Computed values

HSE06 run on Sr3CaMnO6 (R-3c) finished: sizes of the largest moments within atomic spheres (Mn) = 2.70 μB
r2SCAN run on AgAu5In (C2/c) finished: formation energy = -0.05 eV/atom